Calculated properties

* orthorhombic Al4 As1 P3 [#38], biaxially strained by -3% in the (010) plane: PBEsol (remark: without LO-TO splitting) ω<sub>max</sub>(Γ) 450 cm^-1
* Pt3S4TeSe [Cm]: MS-B86bl (remark: doubtful: it includes the strain energy of another functional's geometry) energy of mixing ΔE<sub>mix</sub> (reference states: Pt<sub>3</sub>S<sub>4</sub>Te<sub>2</sub> and Pt<sub>3</sub>S<sub>4</sub>Se<sub>2</sub>, both in space group C2/m) 2.565 meV per atom